Simulation summary

When LaNi4Si4 (I4/m) is calculated with DFT (r2SCAN), the Ni quadrupolar coupling constant C_Q (absolute value) is 2.38 MHz, the highest-frequency Ni NQR line is 1.35 MHz, the principal component of the electric field gradient at the silicon site is -2.44 ×10²¹ V/m² and the EFG asymmetry parameter η at the Si site is 0.69.
We ran r2SCAN+rVV10 on Ba2LaSe3 (P-3m1) and found that its La quadrupolar coupling constant C_Q (absolute value) is 12.4 MHz and its highest-frequency La NQR line is 2.65 MHz.
We ran DFT (r2SCAN) on LaNiIrSn2 (P4/nmm) and found that its Ni quadrupolar coupling constant C_Q (absolute value) is 6.83 MHz and its highest-frequency Ni NQR line is 3.42 MHz.
When WTeSe3I (P-1) is calculated with r2SCAN+rVV10, the I quadrupolar coupling constant C_Q (absolute value) is 510 MHz and the highest-frequency I NQR line is 148 MHz.
We ran DFT (r2SCAN) on Ti2TaRh3 (P4/mmm) and found that its Ta quadrupolar coupling constant C_Q (absolute value) is 258 MHz and its highest-frequency Ta NQR line is 55.4 MHz.
When BaCuZnGe2 (I-4m2) is calculated with DFT (r2SCAN), the Cu quadrupolar coupling constant C_Q (absolute value) is 5.26 MHz, the highest-frequency Cu NQR line is 2.63 MHz, the principal component of the electric field gradient at the zinc site is -1.70 ×10²¹ V/m², the EFG asymmetry parameter η at the Zn site is 0.00, the Zn quadrupolar coupling constant C_Q (absolute value) is 5.03 MHz and the highest-frequency Zn NQR line is 1.51 MHz.
When ZrCoGe (Pnma) is calculated with DFT (r2SCAN), the Co quadrupolar coupling constant C_Q (absolute value) is 41.9 MHz, the highest-frequency Co NQR line is 8.14 MHz, the principal component of the electric field gradient at the germanium site is 2.98 ×10²¹ V/m², the EFG asymmetry parameter η at the Ge site is 0.90, the Ge quadrupolar coupling constant C_Q (absolute value) is 14.1 MHz and the highest-frequency Ge NQR line is 2.19 MHz.
When ZrTiB4 (P6/mmm) is calculated with DFT (r2SCAN), the Ti quadrupolar coupling constant C_Q (absolute value) is 9.91 MHz, the highest-frequency Ti NQR line is 2.12 MHz, the principal component of the electric field gradient at the boron site is 0.21 ×10²¹ V/m², the EFG asymmetry parameter η at the B site is 0.00, the B quadrupolar coupling constant C_Q (absolute value) is 0.201 MHz and the highest-frequency B NQR line is 0.101 MHz.